Relaxed structures from a DFT study of interstitial H in amorphous In-Ga-Sn oxide (In:Ga:Sn = 1:1:1)

They can include metastable forms and reference structures, such as a clean host or a free molecule. Learned potentials proposed many of the starting structures, and made any amorphous part.

A periodic cell (Ga19HIn19O95Sn19, charge +1), relaxed in r2SCAN:
153
Lattice="12.5492 0 0 0 12.5492 0 0 0 12.5492" pbc="T T T"
O 7.811 9.174 0.011
In 9.353 12.235 0.068
In 0.262 1.26 0.219
In 0.322 4.778 0.311
O 0.031 6.881 0.334
O 2.681 10.637 0.425
Sn 3.936 5.094 0.533
In 6.311 10.514 0.455
O 12.488 9.671 0.566
O 9.272 1.825 0.836
O 3.315 3.23 0.788
O 11.323 0.067 0.938
Sn 3.499 8.799 0.904
O 4.815 12.453 0.922
O 6.148 2.2 1.081
O 2.026 0.959 1.202
O 3.933 6.921 1.158
Sn 9.256 8.514 1.291
O 10.942 4.59 1.415
O 7.65 11.955 1.363
Ga 6.902 3.813 1.459
O 9.867 10.437 1.524
Ga 3.085 12.076 1.473
O 8.862 6.645 1.645
Ga 11.625 10.931 1.6
Ga 0.252 8.11 1.663
O 4.972 9.701 1.931
O 0.782 3.558 1.956
O 5.431 4.816 2.01
O 1.866 8.739 2.346
Sn 6.045 0.696 2.377
Ga 9.461 1.538 2.613
In 2.556 2.567 2.608
O 11.185 8.179 2.611
O 8.01 9.195 2.841
O 8.035 4.048 2.97
Ga 8.798 5.712 3.13
Ga 8.371 11.112 3.077
O 0.067 11.209 3.118
Sn 11.806 4.073 3.19
O 3.052 11.484 3.228
O 7.666 1.579 3.273
O 11.021 2.199 3.349
O 4.357 1.443 3.364
O 0.27 6.017 3.417
O 9.722 12.416 3.371
O 6.518 11.71 3.593
O 3.097 4.386 3.718
Ga 4.837 4.966 3.734
O 1.32 1.388 3.934
Sn 1.61 10.142 3.933
In 4.96 10.456 3.95
In 11.63 0.181 4.256
O 10.342 5.31 4.307
O 7.841 6.554 4.443
Sn 11.56 7.269 4.404
O 5.126 6.558 4.552
Sn 7.456 2.88 4.722
Sn 7.966 8.521 4.757
O 0.376 8.769 4.823
O 3.337 9.406 4.768
In 3.075 0.507 4.862
O 8.682 10.4 4.91
O 0.172 3.883 5.041
O 5.921 4.074 5.015
In 1.724 5.357 4.975
O 6.026 9.082 5.196
Ga 0.819 2.257 5.526
O 9.326 2.879 5.496
O 10.025 7.973 5.475
O 1.59 11.407 5.603
O 2.579 7.088 5.766
Sn 4.354 7.927 5.763
O 11.231 11.261 5.854
O 4.515 11.979 5.922
O 7.112 1.464 6.09
Ga 9.827 4.574 6.066
In 6.638 5.89 6.092
O 12.149 1.077 6.159
O 2.482 2.063 6.217
O 0.16 6.513 6.192
H 3.659 4.232 6.267
Ga 1.199 8.11 6.347
Sn 9.368 11.058 6.634
O 2.935 4.638 6.772
O 7.695 7.923 6.785
O 8.133 4.745 6.898
Ga 0.165 11.974 6.901
O 7.297 11.321 7.107
Sn 5.866 0.295 7.272
O 5.082 6.583 7.27
In 3.099 10.832 7.337
In 8.765 1.853 7.414
O 10.483 5.726 7.395
O 4.309 9.123 7.382
Sn 9.648 7.748 7.513
O 1.389 9.373 7.617
In 6.347 9.573 7.674
O 9.685 0.06 7.856
O 4.781 1.909 7.923
O 1.774 12.404 7.942
O 9.51 9.673 8.03
In 2.825 2.802 8.111
O 11.629 7.932 8.128
Sn 12.442 6.032 8.208
O 10.097 3.14 8.255
Ga 3.791 5.802 8.319
O 0.208 4.114 8.406
O 4.897 11.478 8.509
O 1.946 6.429 8.603
O 11.954 11.231 8.56
O 7.16 1.229 8.662
Ga 12.426 9.49 8.694
In 8.993 4.845 8.975
O 4.179 4.153 9.073
Ga 5.693 2.978 9.191
O 9.057 6.961 9.271
O 1.536 2.234 9.62
O 7.061 4.272 9.554
O 6.591 8.948 9.612
Sn 11.721 3.021 9.689
Sn 10.423 12.171 9.679
O 11.744 1.075 9.806
Sn 1.734 0.278 9.895
O 4.001 6.898 10.013
O 2.436 10.762 10.03
O 12.537 6.351 10.317
Ga 7.176 0.682 10.448
O 12.547 9.077 10.479
O 10.299 4.273 10.591
Sn 2.054 6.781 10.62
Ga 5.384 7.949 10.61
In 4.474 11.259 10.55
In 8.298 8.269 10.74
O 8.978 0.784 10.773
O 5.946 2.018 10.764
O 3.476 0.555 10.94
O 10.07 10.9 11.096
Ga 6.712 5.017 11.225
O 6.723 6.835 11.234
O 6.423 11.708 11.177
Ga 11.7 7.647 11.405
O 0.634 12.153 11.437
Sn 1.243 10.211 11.613
O 12.221 3.015 11.803
O 5.125 4.356 11.75
O 2.185 8.359 11.839
O 4.8 9.341 11.753
O 2.189 5.294 11.936
O 10.028 7.941 11.948
In 4.511 1.923 12.225
In 9.813 3.607 12.5
O 7.861 4.375 12.544

A periodic cell (Ga19HIn19O95Sn19, charge +1), relaxed in HSE06:
153
Lattice="12.5492 0 0 0 12.5492 0 0 0 12.5492" pbc="T T T"
In 0.254 1.23 0.049
In 9.768 3.657 0.02
O 7.822 4.396 0.045
O 7.812 9.153 0.02
In 9.364 12.242 0.059
In 0.307 4.795 0.344
O 0.021 6.892 0.341
O 2.687 10.623 0.415
Sn 3.916 5.075 0.533
O 12.519 9.69 0.545
In 6.334 10.504 0.462
O 9.294 1.841 0.848
O 3.332 3.204 0.787
O 11.348 0.066 0.867
Sn 3.503 8.79 0.884
O 4.806 12.466 0.948
O 6.155 2.194 1.1
O 3.927 6.914 1.107
O 1.967 0.952 1.154
Sn 9.272 8.526 1.287
O 7.666 11.947 1.359
Ga 3.057 12.088 1.444
Ga 6.867 3.817 1.496
O 10.941 4.588 1.455
O 9.893 10.433 1.496
Ga 0.259 8.14 1.647
Ga 11.643 10.949 1.568
O 8.899 6.667 1.672
O 4.982 9.682 1.898
O 0.802 3.648 2.006
O 5.388 4.804 2.021
O 1.876 8.745 2.332
Sn 6.034 0.697 2.39
Ga 9.468 1.544 2.618
In 2.523 2.557 2.58
O 11.21 8.194 2.612
O 8.051 9.211 2.847
O 8.006 4.063 2.995
Ga 8.787 5.723 3.144
Ga 8.378 11.121 3.071
O 0.062 11.203 3.108
Sn 11.803 4.076 3.222
O 3.053 11.479 3.2
O 7.668 1.577 3.287
O 9.739 12.414 3.343
O 4.356 1.447 3.355
O 11.006 2.213 3.389
O 0.247 6.016 3.467
O 6.506 11.699 3.568
O 3.08 4.358 3.749
Ga 4.81 4.935 3.749
O 1.352 1.381 3.917
Sn 1.615 10.145 3.916
In 4.961 10.427 3.896
In 11.625 0.156 4.258
O 10.325 5.316 4.316
O 7.838 6.585 4.449
Sn 11.566 7.297 4.402
O 5.109 6.535 4.543
Sn 7.449 2.868 4.733
O 3.346 9.403 4.735
In 3.098 0.502 4.841
Sn 7.97 8.545 4.758
O 0.394 8.766 4.818
O 8.683 10.418 4.92
O 0.187 3.867 5.049
O 5.93 4.068 5.016
In 1.711 5.358 4.981
O 6.019 9.057 5.132
Ga 0.846 2.24 5.502
O 10.032 7.966 5.475
O 9.28 2.927 5.556
O 1.603 11.392 5.575
Sn 4.351 7.926 5.729
O 2.579 7.09 5.755
O 11.225 11.265 5.856
O 4.519 11.994 5.93
O 12.186 1.05 6.128
O 7.106 1.467 6.108
Ga 9.777 4.643 6.059
In 6.613 5.906 6.064
O 2.497 2.035 6.209
O 0.165 6.514 6.225
H 3.624 4.236 6.253
Ga 1.2 8.103 6.35
Sn 9.374 11.061 6.644
O 2.908 4.626 6.771
O 7.704 7.975 6.776
O 8.114 4.841 6.918
Ga 0.188 11.956 6.887
O 7.304 11.307 7.106
O 5.06 6.583 7.241
Sn 5.873 0.278 7.279
O 4.337 9.128 7.332
In 3.125 10.814 7.29
In 8.742 1.847 7.439
O 10.478 5.733 7.41
Sn 9.653 7.759 7.51
O 1.376 9.374 7.608
In 6.358 9.569 7.683
O 9.692 0.07 7.856
O 4.806 1.888 7.944
O 1.807 12.335 7.925
O 9.544 9.677 8.016
In 2.864 2.776 8.088
O 11.62 7.93 8.146
Sn 12.435 6.032 8.229
O 9.996 3.15 8.343
Ga 3.78 5.799 8.303
O 0.133 4.12 8.529
O 11.954 11.258 8.549
O 4.915 11.454 8.5
O 1.937 6.396 8.619
O 7.16 1.179 8.67
Ga 12.409 9.505 8.685
O 4.19 4.152 9.036
In 8.939 4.89 8.981
Ga 5.68 2.979 9.214
O 9.035 6.988 9.256
O 1.658 2.146 9.599
O 7.048 4.262 9.58
O 6.581 8.938 9.616
Sn 10.439 12.205 9.679
Sn 11.564 3.078 9.755
Sn 1.889 0.225 9.864
O 11.675 1.154 9.93
O 3.989 6.893 9.999
O 2.505 10.719 10.026
O 12.546 6.392 10.323
Ga 7.17 0.671 10.459
O 0 9.108 10.47
In 4.535 11.188 10.535
Sn 2.054 6.756 10.624
Ga 5.378 7.924 10.606
O 10.201 4.321 10.658
O 8.96 0.772 10.786
O 5.951 2.015 10.776
In 8.286 8.249 10.755
O 3.56 0.474 10.978
O 10.089 10.933 11.079
Ga 6.697 5.005 11.248
O 6.722 6.819 11.217
O 6.44 11.69 11.197
O 0.69 12.132 11.336
Ga 11.712 7.682 11.409
Sn 1.276 10.2 11.584
O 5.1 4.364 11.747
O 12.22 3.065 11.808
O 2.187 8.345 11.821
O 4.811 9.316 11.752
O 10.033 7.959 11.944
O 2.172 5.295 11.959
In 4.531 1.89 12.241

A periodic cell (Ga19In19O95Sn19), relaxed in HSE06:
152
Lattice="12.5492 0 0 0 12.5492 0 0 0 12.5492" pbc="T T T"
In 9.407 12.446 0.187
In 0.423 4.857 0.294
O 0.095 6.923 0.336
Sn 4.024 5.145 0.388
In 6.382 10.52 0.398
O 2.687 10.685 0.359
O 12.536 9.665 0.49
O 3.39 3.297 0.71
Sn 3.532 8.852 0.816
O 11.439 0.093 0.875
O 4.807 12.524 0.91
O 6.176 2.233 1.012
O 3.989 6.975 0.99
O 2.056 1.04 1.149
O 9.341 1.919 1.057
In 0.1 1.679 1.229
O 11.047 4.628 1.329
Sn 9.284 8.592 1.252
Ga 6.944 3.842 1.393
O 7.661 11.98 1.35
Ga 3.064 12.13 1.427
Ga 11.693 10.951 1.458
O 8.972 6.724 1.617
O 9.931 10.477 1.551
Ga 0.293 8.164 1.65
O 5.013 9.738 1.841
O 0.881 3.618 1.943
O 5.449 4.865 1.89
Sn 6.071 0.75 2.34
O 1.922 8.777 2.284
In 2.77 2.649 2.575
O 11.261 8.18 2.62
O 8.046 9.284 2.827
Ga 9.473 1.814 2.944
O 8.051 4.118 2.871
O 11.339 2.224 2.973
Ga 8.836 5.751 3.082
O 0.068 11.132 3.07
Ga 8.336 11.186 3.092
Sn 11.867 4.2 3.168
O 3.065 11.485 3.177
O 4.415 1.456 3.35
O 7.565 1.686 3.292
O 9.652 12.532 3.417
O 0.336 6.005 3.484
O 3.064 4.48 3.627
Ga 4.796 5.043 3.603
O 6.51 11.745 3.565
O 1.477 1.447 3.764
Sn 1.662 10.12 3.901
In 5 10.435 3.859
O 10.381 5.319 4.235
O 7.821 6.643 4.304
O 5.122 6.641 4.397
Sn 11.589 7.26 4.408
In 11.438 12.265 4.353
Sn 8.003 8.556 4.724
O 3.398 9.384 4.651
In 3.103 0.498 4.803
Sn 7.415 2.992 4.773
O 5.785 4.078 4.835
O 0.429 8.751 4.79
O 9.449 2.715 4.867
O 0.13 3.815 5.028
O 8.731 10.426 4.953
In 1.78 5.235 5.124
O 6.061 9.104 5.164
Ga 0.749 2.128 5.324
O 10.036 7.974 5.455
O 1.605 11.363 5.577
O 2.593 7.088 5.73
Sn 4.36 7.93 5.684
O 12.126 0.876 5.942
In 6.59 5.879 5.887
O 4.5 11.991 5.921
Ga 9.885 4.251 5.98
O 11.213 11.03 6.019
O 7.131 1.468 6.091
O 2.343 1.923 6.182
O 8.012 4.434 6.212
O 0.134 6.53 6.214
Ga 1.221 8.085 6.332
O 7.671 7.817 6.715
Sn 9.328 10.92 6.783
O 2.687 4.669 6.909
Ga 0.184 11.9 6.938
O 5.067 6.555 7.132
O 7.275 11.256 7.097
Sn 5.854 0.257 7.252
O 10.359 5.666 7.272
O 4.295 9.127 7.3
In 8.72 1.636 7.416
In 3.094 10.836 7.369
Sn 9.588 7.599 7.472
O 9.91 3.204 7.623
O 1.322 9.383 7.575
In 6.33 9.501 7.633
O 4.814 1.892 7.882
In 2.89 2.858 7.911
O 1.736 12.371 7.971
O 9.668 12.47 7.984
Ga 3.696 5.75 8.111
O 9.379 9.483 8.096
Sn 12.422 6.027 8.208
O 11.531 7.856 8.183
O 0.02 4.118 8.416
O 4.897 11.458 8.484
O 1.852 6.569 8.581
O 11.901 11.16 8.578
O 7.165 1.078 8.661
Ga 12.371 9.422 8.668
In 9.188 4.676 8.95
O 4.231 4.173 8.98
Ga 5.68 2.999 9.15
O 9.023 6.78 9.25
O 11.76 1.184 9.449
O 7.186 4.21 9.429
O 1.632 2.281 9.579
O 6.614 8.874 9.554
Sn 10.586 12.236 9.812
Sn 1.758 0.296 9.919
O 3.985 6.914 9.903
Sn 12.207 2.986 9.961
O 2.533 10.758 9.979
O 12.531 6.272 10.36
O 0.069 8.992 10.429
Ga 7.228 0.696 10.469
O 10.392 3.916 10.488
Ga 5.37 7.919 10.55
In 4.508 11.271 10.525
Sn 2.071 6.843 10.558
O 5.962 2.024 10.704
In 8.296 8.154 10.702
O 9.014 0.899 10.848
O 3.497 0.561 10.911
Ga 6.794 4.981 11.098
O 6.707 6.796 11.187
O 10.11 11.061 11.244
O 6.432 11.734 11.174
O 0.492 12.042 11.188
Ga 11.736 7.632 11.402
Sn 1.266 10.234 11.513
O 5.188 4.368 11.619
O 4.844 9.35 11.69
O 2.223 8.402 11.778
O 2.245 5.346 11.859
O 10.058 7.984 11.887
O 12.387 3 11.973
In 4.535 1.927 12.181
O 7.927 4.364 12.445
In 9.865 3.57 12.496
O 7.837 9.148 12.505

A periodic cell (Ga19In19O95Sn19), relaxed in r2SCAN:
152
Lattice="12.5492 0 0 0 12.5492 0 0 0 12.5492" pbc="T T T"
O 7.857 4.399 0.016
O 7.842 9.171 0.013
In 9.386 12.247 0.051
In 0.301 1.27 0.165
In 0.327 4.797 0.304
O 0.045 6.897 0.349
O 2.716 10.644 0.417
O 12.527 9.689 0.549
In 6.346 10.516 0.45
Sn 3.943 5.085 0.553
O 9.306 1.828 0.828
O 3.324 3.214 0.776
O 11.366 0.077 0.905
Sn 3.538 8.806 0.89
O 4.867 12.437 0.913
O 6.184 2.198 1.072
O 4.051 6.942 1.067
O 2.041 0.945 1.188
Sn 9.298 8.512 1.286
O 10.961 4.607 1.433
O 7.693 11.954 1.354
Ga 6.893 3.828 1.472
O 9.906 10.437 1.511
Ga 3.129 12.085 1.454
O 8.888 6.646 1.644
Ga 11.66 10.946 1.578
Ga 0.283 8.136 1.656
O 0.784 3.533 1.923
O 5.01 9.701 1.925
O 5.41 4.785 2.048
O 1.909 8.732 2.331
Sn 6.082 0.692 2.365
Ga 9.503 1.537 2.602
In 2.551 2.554 2.594
O 11.223 8.172 2.613
O 8.053 9.19 2.833
O 8.063 4.046 2.959
Ga 8.826 5.71 3.13
Ga 8.416 11.107 3.066
O 0.099 11.192 3.099
Sn 11.854 4.08 3.203
O 3.086 11.476 3.204
O 4.376 1.428 3.33
O 7.707 1.571 3.259
O 11.045 2.208 3.349
O 9.77 12.411 3.353
O 0.313 5.971 3.459
O 6.561 11.706 3.58
O 3.068 4.358 3.702
Ga 4.809 4.899 3.785
O 1.3 1.356 3.906
Sn 1.645 10.13 3.917
In 4.999 10.458 3.945
In 11.684 0.176 4.238
O 10.359 5.31 4.308
O 7.86 6.543 4.443
Sn 11.614 7.246 4.408
O 5.134 6.522 4.536
Sn 7.502 2.871 4.71
Sn 8.005 8.509 4.75
O 3.377 9.407 4.75
In 3.099 0.488 4.828
O 0.412 8.764 4.81
O 8.717 10.394 4.896
O 5.965 4.044 5.007
O 0.167 3.846 5.07
In 1.798 5.249 5.147
O 6.059 9.06 5.164
Ga 0.838 2.221 5.518
O 9.36 2.889 5.505
O 10.06 7.963 5.465
O 1.62 11.404 5.567
O 2.602 7.099 5.733
Sn 4.382 7.914 5.74
O 11.264 11.238 5.836
O 4.556 11.968 5.893
O 7.16 1.44 6.064
Ga 9.84 4.596 6.06
In 6.627 5.865 6.082
O 12.168 1.05 6.161
O 2.511 2.012 6.16
O 0.167 6.529 6.211
Ga 1.231 8.101 6.343
Sn 9.4 11.056 6.622
O 7.721 7.924 6.776
O 2.737 4.689 6.939
O 8.144 4.754 6.892
Ga 0.197 11.946 6.888
O 7.325 11.306 7.083
Sn 5.899 0.291 7.253
O 5.086 6.591 7.258
In 3.137 10.825 7.307
In 8.79 1.846 7.405
O 10.495 5.73 7.401
O 4.344 9.128 7.353
Sn 9.672 7.749 7.507
O 1.386 9.407 7.575
In 6.382 9.557 7.66
O 9.728 0.061 7.839
O 4.833 1.911 7.901
O 1.804 12.36 7.916
In 2.889 2.881 7.995
O 9.525 9.674 8.019
Ga 3.708 5.753 8.187
Sn 12.473 6.046 8.232
O 11.628 7.933 8.169
O 10.079 3.145 8.283
O 0.184 4.132 8.478
O 4.928 11.48 8.492
O 7.207 1.181 8.64
O 1.905 6.6 8.617
O 11.97 11.23 8.553
Ga 12.453 9.49 8.69
In 8.99 4.866 8.968
O 4.232 4.184 9.078
Ga 5.692 3.003 9.178
O 9.059 6.974 9.264
O 1.658 2.225 9.545
O 7.085 4.267 9.563
O 6.598 8.946 9.607
Sn 11.663 3.052 9.714
Sn 10.467 12.189 9.668
O 11.763 1.111 9.817
Sn 1.846 0.297 9.858
O 4.01 6.884 9.997
O 2.499 10.756 10.014
Ga 7.211 0.682 10.427
O -0.001 6.33 10.362
O 0.042 9.083 10.474
In 4.538 11.235 10.534
O 10.259 4.294 10.621
Sn 2.087 6.798 10.626
Ga 5.384 7.927 10.589
O 5.987 2.022 10.737
In 8.303 8.261 10.742
O 9.012 0.794 10.76
O 3.549 0.525 10.968
O 10.12 10.918 11.089
Ga 6.716 5.013 11.223
O 6.733 6.829 11.226
O 6.483 11.702 11.166
Ga 11.732 7.658 11.405
O 0.697 12.174 11.382
Sn 1.288 10.231 11.592
O 4.837 9.344 11.741
O 12.24 3.039 11.787
O 5.15 4.331 11.788
O 10.055 7.951 11.939
O 2.207 8.372 11.851
O 2.206 5.316 11.962
In 4.557 1.946 12.205
In 9.806 3.643 12.536

A periodic cell (Ga19HIn19O95Sn19, charge -1), relaxed in r2SCAN:
153
Lattice="12.5492 0 0 0 12.5492 0 0 0 12.5492" pbc="T T T"
In 9.373 0.065 0.188
In 0.472 4.719 0.254
O 0.108 6.86 0.271
O 2.661 10.685 0.347
Sn 4.084 5.152 0.378
O 12.442 9.648 0.501
In 6.39 10.551 0.455
O 3.405 3.314 0.681
O 11.456 0.112 0.843
Sn 3.513 8.825 0.844
O 4.822 12.513 0.92
O 9.306 2.019 0.969
O 6.221 2.204 0.965
O 4.002 6.951 1.075
O 2.085 1.022 1.194
Sn 9.268 8.623 1.24
Ga 7.079 3.794 1.28
O 11.084 4.654 1.285
O 7.643 12.041 1.361
Ga 3.088 12.106 1.434
O 8.934 6.739 1.518
Ga 11.624 10.971 1.535
Ga 0.289 8.098 1.603
O 9.885 10.489 1.738
O 5.601 4.844 1.828
O 4.978 9.751 1.871
In 0.164 1.196 2.016
O 0.86 3.495 1.955
O 1.907 8.758 2.266
Sn 6.09 0.775 2.369
In 2.795 2.671 2.538
O 8.418 4.008 2.553
O 11.242 8.153 2.557
Ga 9.267 2.13 2.808
O 7.947 9.281 2.766
O 0.275 11.367 2.863
Ga 8.925 5.707 2.96
Sn 11.888 4.238 3.113
Ga 8.409 11.216 3.119
O 11.206 2.279 3.173
O 3.13 11.505 3.194
O 9.532 0.204 3.295
O 4.402 1.488 3.355
O 7.434 1.848 3.418
O 0.407 6.054 3.383
O 3.182 4.494 3.537
Ga 4.941 5.009 3.542
O 6.52 11.786 3.604
O 1.423 1.473 3.768
Sn 1.602 10.21 3.832
In 5.015 10.458 3.907
O 10.436 5.36 4.18
O 7.881 6.557 4.205
Sn 11.59 7.245 4.348
O 5.158 6.616 4.367
Sn 8.035 8.517 4.631
O 0.381 8.817 4.73
In 3.121 0.498 4.791
O 5.988 4.083 4.763
O 3.347 9.458 4.75
O 9.405 2.823 4.875
O 8.665 10.428 4.945
In 10.523 0.7 5.021
O 0.189 3.887 4.981
In 1.855 5.253 4.998
O 6.089 9.064 5.121
Sn 7.382 2.724 5.211
Ga 0.795 2.219 5.358
O 10.037 7.991 5.38
O 1.579 11.419 5.531
O 2.631 7.084 5.62
Sn 4.403 7.927 5.669
In 6.636 5.837 5.84
O 4.504 11.996 5.937
O 11.06 11.377 6.011
H 6.448 1.599 6.107
O 2.434 1.985 6.098
Ga 9.876 4.207 6.063
O 0.155 6.556 6.128
O 12.165 1.166 6.223
Ga 1.26 8.092 6.183
O 8.922 0.623 6.358
O 7.995 4.376 6.478
O 7.648 7.623 6.605
O 2.699 4.67 6.814
Sn 9.141 11.178 6.813
Ga 0.158 11.948 6.781
O 5.063 6.511 7.112
O 7.05 11.247 7.138
O 10.394 5.677 7.208
In 3.111 10.776 7.227
O 4.427 9.126 7.305
Sn 9.598 7.627 7.38
Sn 5.733 0.197 7.455
O 1.471 9.291 7.508
In 6.536 9.297 7.575
O 9.971 3.186 7.687
O 4.756 1.953 7.868
In 2.766 2.886 7.908
O 9.008 9.448 7.851
O 1.755 12.338 7.873
Ga 3.652 5.755 8.053
Sn 12.421 6.021 8.117
O 11.535 7.897 8.105
O 0.165 4.103 8.291
In 9.247 1.389 8.358
O 1.865 6.57 8.534
O 12.043 11.065 8.479
O 7.15 1.137 8.635
Ga 0.006 9.348 8.609
O 4.583 11.604 8.61
O 9.446 11.902 8.706
In 9.004 4.718 8.8
O 4.054 4.192 9.027
Ga 5.556 3.073 9.169
O 8.979 6.826 9.159
O 11.251 1.248 9.348
O 7.035 4.266 9.372
O 1.463 2.14 9.474
O 6.578 8.914 9.584
Sn 1.83 0.189 9.821
Sn 12.067 2.995 9.787
O 3.981 6.924 9.905
O 2.426 10.683 10.034
Sn 10.971 11.908 10.001
O 10.284 4.019 10.293
O 12.521 6.263 10.264
O 0.001 8.993 10.412
Ga 7.117 0.709 10.494
Sn 2.064 6.81 10.542
O 5.781 1.983 10.641
Ga 5.357 7.92 10.555
In 4.431 11.174 10.621
In 8.29 8.187 10.671
O 8.83 1.111 10.902
O 3.391 0.473 11.027
O 0.329 12.001 10.974
Ga 6.804 5.018 11.072
O 6.709 6.826 11.206
O 6.362 11.719 11.181
Ga 11.707 7.554 11.362
O 10.12 11.078 11.51
O 5.199 4.379 11.564
Sn 1.182 10.192 11.571
O 4.822 9.311 11.736
O 12.223 3.106 11.762
O 2.279 5.319 11.846
O 10.049 8 11.837
O 2.19 8.371 11.797
In 4.497 1.871 12.217
In 9.983 3.577 12.339
O 7.99 4.351 12.303
O 7.842 9.201 12.475

A periodic cell (Ga19HIn19O95Sn19, charge -1), relaxed in HSE06:
153
Lattice="12.5492 0 0 0 12.5492 0 0 0 12.5492" pbc="T T T"
In 9.382 0.097 0.164
In 0.482 4.732 0.248
O 0.113 6.875 0.264
O 2.673 10.688 0.325
Sn 4.074 5.153 0.379
O 12.458 9.677 0.487
In 6.41 10.558 0.453
O 3.415 3.319 0.697
Sn 3.516 8.827 0.808
O 11.454 0.136 0.889
O 4.807 12.54 0.938
O 9.314 2.032 0.956
O 6.205 2.213 0.985
O 3.997 6.959 1.034
O 2.091 1.026 1.195
Sn 9.277 8.645 1.232
Ga 7.07 3.796 1.306
O 11.117 4.677 1.262
Ga 3.076 12.1 1.439
O 7.661 12.054 1.35
O 8.928 6.774 1.5
Ga 11.642 10.988 1.547
Ga 0.302 8.126 1.58
O 9.907 10.489 1.749
O 5.592 4.859 1.812
O 4.988 9.75 1.823
In 0.163 1.275 1.981
O 0.858 3.504 1.953
O 1.928 8.763 2.232
Sn 6.088 0.784 2.375
In 2.8 2.669 2.546
O 11.27 8.166 2.543
O 8.431 4.022 2.552
Ga 9.279 2.128 2.796
O 7.972 9.296 2.772
Ga 8.934 5.737 2.938
O 0.308 11.322 2.862
Sn 11.893 4.272 3.109
Ga 8.426 11.223 3.117
O 11.185 2.335 3.151
O 3.147 11.49 3.19
O 9.531 0.225 3.333
O 4.403 1.486 3.36
O 7.448 1.859 3.414
O 0.445 6.061 3.398
O 3.182 4.492 3.53
Ga 4.929 5.028 3.521
O 6.511 11.778 3.571
O 1.428 1.461 3.741
Sn 1.624 10.185 3.823
In 5.037 10.414 3.85
O 10.471 5.452 4.05
O 7.885 6.581 4.189
O 5.151 6.628 4.346
Sn 11.595 7.247 4.318
Sn 8.051 8.528 4.632
O 5.986 4.104 4.718
O 0.406 8.793 4.716
O 3.374 9.425 4.69
In 3.133 0.474 4.778
O 0.219 3.879 4.944
O 9.409 2.836 4.955
In 1.854 5.259 4.98
O 8.665 10.434 4.955
In 10.486 0.707 5.073
O 6.1 9.052 5.091
Sn 7.358 2.753 5.192
Ga 0.804 2.21 5.322
O 10.049 7.977 5.376
O 1.6 11.381 5.529
O 2.641 7.072 5.647
Sn 4.406 7.927 5.651
In 6.637 5.852 5.804
O 11.054 11.381 6.021
O 4.495 12.004 5.963
H 6.484 1.61 6.101
O 2.431 1.948 6.076
O 0.145 6.548 6.14
O 12.178 1.154 6.186
Ga 1.254 8.072 6.18
Ga 9.782 4.11 6.252
O 8.94 0.608 6.445
O 7.915 4.354 6.477
O 7.649 7.617 6.595
O 2.667 4.636 6.792
Sn 9.148 11.165 6.833
Ga 0.169 11.938 6.754
O 5.049 6.497 7.072
O 7.049 11.229 7.15
O 10.359 5.636 7.222
In 3.113 10.766 7.231
O 4.444 9.133 7.267
Sn 9.598 7.599 7.362
Sn 5.719 0.164 7.473
O 1.474 9.261 7.511
In 6.547 9.283 7.569
O 9.022 9.421 7.82
O 4.777 1.94 7.869
In 2.798 2.852 7.869
O 9.834 3.159 7.857
O 1.757 12.316 7.867
Ga 3.636 5.732 7.999
Sn 12.434 6.017 8.12
O 11.527 7.87 8.106
O 0.064 4.103 8.316
In 9.186 1.328 8.482
O 1.877 6.523 8.535
O 12.064 11.055 8.464
Ga 0 9.331 8.596
O 4.57 11.583 8.624
O 7.1 1.07 8.672
O 9.475 11.847 8.737
O 4.054 4.186 8.979
In 9.017 4.746 8.954
Ga 5.546 3.08 9.181
O 8.987 6.839 9.163
O 11.228 1.248 9.416
O 1.461 2.125 9.419
O 7.041 4.253 9.42
O 6.597 8.889 9.569
Sn 1.836 0.187 9.801
Sn 12.078 2.978 9.827
O 3.983 6.938 9.893
O 2.418 10.685 10.029
Sn 11.018 11.881 9.992
O 0.005 6.312 10.253
O 10.331 4.058 10.391
O 12.519 9.037 10.407
Ga 7.046 0.708 10.53
Sn 2.087 6.799 10.532
Ga 5.363 7.917 10.542
In 4.402 11.164 10.631
O 5.734 1.999 10.664
In 8.29 8.18 10.682
O 8.762 1.115 10.888
O 3.377 0.471 11.014
O 0.351 12.006 10.96
Ga 6.777 5.023 11.103
O 6.715 6.832 11.202
O 6.311 11.717 11.209
Ga 11.721 7.582 11.361
O 5.156 4.418 11.538
O 10.155 11.133 11.524
Sn 1.187 10.197 11.557
O 4.817 9.306 11.713
O 12.296 3.098 11.773
O 10.057 8.021 11.829
O 2.182 8.375 11.766
O 2.28 5.332 11.852
In 4.463 1.852 12.241
O 7.967 4.36 12.327
In 9.972 3.634 12.395
O 7.858 9.221 12.468
